First-principles data

Q: What does HISS give for the point defect Ir_Pt (4-fold site) in Pd3Pt2NiGe3 (space group Pm) (substituted fraction x = 1/8)?
A: The electronic density of states near the Fermi level (within about 0.4 eV) is 0.198 states/eV per atom.

Task: estimate the LAK result for Ta6FeAl2 (space group P-62m) (remark: doubtful: it includes the strain energy of another functional's geometry).
Answer: formation enthalpy -0.12 eV atom⁻¹

Task: estimate the DFT-HSE06 result for a neutral Cu vacancy in ScHfCu (space group I4mm) (27-atom cell, from the pure elements) (remark: doubtful: it includes the strain energy of another functional's geometry).
Answer: defect formation enthalpy ΔHf 0.99 eV

Task: estimate the DFT (LDA) result for the neutral point defect Ti_Zr in ordered Zr0.5Ti0.5N (space group I41/amd) (32-atom simulation cell, with respect to the elemental phases) (remark: doubtful: it includes the strain energy of another functional's geometry).
Answer: defect formation enthalpy ΔHf 0.40 eV

Q: What does DFT-HSE06 give for NbMoRuC (space group P-6m2)?
A: The electronic density of states near the Fermi level (within about 0.4 eV) is 0.463 states/eV per atom.

Q: What does DFT-HSE06 give for K2OsBr6(110) surface (space group C2/m) (d_slab = 11.7 Å)?
A: The conduction band minimum below the vacuum level is 4.80 eV.

Task: estimate the DFT-PBEsol result for La3Pt2Si4 (space group C2/m).
Answer: Debye characteristic temperature from elastic data 300.7 K

Q: What does DFT-r2SCAN give for the neutral point defect V_O (site 2 of 8) in ordered Mg0.625Zn0.375O (space group Pm) (cell size N_atoms = 32)?
A: The average outward relaxation of the first-neighbor shell around the defect is -0.038 angstrom and the largest displacement of a host atom is 0.162 angstrom.